Simulation summary

1. InGa3O6 in P-1, #2, In-site vacancy (V_{In}), optimal growth conditions for forming the defect: r2SCAN with HSE06 band edges formation energy with Fermi level at valence band top (charge +3) 4.25 eV, formation energy with Fermi level at valence band top (charge +1) 4.78 eV, formation energy with Fermi level at valence band top (charge -2) 9.62 eV, formation energy with Fermi level at valence band top (charge -3) 12.38 eV
2. LaYZn2As2O2 in P4mm, #99, Cr atom occupying a Zn lattice site (Cr_{Zn}), optimal growth conditions for forming the defect: r2SCAN with HSE06 band edges (remark: further charges may be stable) formation energy with Fermi level at valence band top (charge +1) 0.36 eV, formation energy with Fermi level at valence band top (charge 0) 0.71 eV, formation energy with Fermi level at valence band top (charge -1) 1.24 eV
3. (0 0 1) Sr2SiO4 surface in Fddd, #70, terminated by 2 O over Sr2Si, from the bulk band edges: HSE06 electron affinity 1.46 eV
4. Al2BiSb in I-42d, #122, Sb-on-Al antisite defect (Sb_{Al}), optimal growth conditions for forming the defect: r2SCAN+rVV10 with HSE06 band edges formation energy with Fermi level at valence band top (charge +2) 1.00 eV, formation energy with Fermi level at valence band top (charge +1) 1.38 eV, formation energy with Fermi level at valence band top (charge 0) 2.10 eV, formation energy with Fermi level at valence band top (charge -1) 3.31 eV, formation energy with Fermi level at valence band top (charge -2) 4.61 eV, formation energy with Fermi level at valence band top (charge -3) 6.38 eV